Ca3Bi2O6 (P21/c) was studied in r²SCAN, where its net magnetic moment equals 0.0 μB per atom.
Within phonons alone in r2SCAN, at 300 K, Rh2Zn3 (I4/mmm, no. 139) is found to have a mean free path of electrons at 300 K of 14.0 nm.
Within r²SCAN, NiPt3H2 (P-3m1) is found to have a net magnetic moment of 0.0 μB per atom.
Within r2SCAN+rVV10, AgTe7 (C2, no. 5) is found to have a shear modulus of 15 GPa and a Young's modulus of 38 GPa.
In7Ir9S24 (R3, no. 146) was studied in r2SCAN+rVV10, where its net magnetic moment equals 0.0 μB per atom.
Within r²SCAN, the (100) surface of MnFe8Rh3 (Pmmm) is found to have a surface energy of 2.3 J/m².
RbLiScIn3Te6 (R3m, no. 160) was studied in r²SCAN, where its shear modulus equals 20 GPa and its Young's modulus equals 51 GPa.
Zn3Ti4Mo3O20 (P2/c) was studied in r2SCANh, where its calculated least direct gap equals 3.62 eV, its calculated band gap with spin-orbit coupling equals 3.62 eV, its density equals 5.22 g/cm³ and its energy above competing phases equals 6 meV/atom.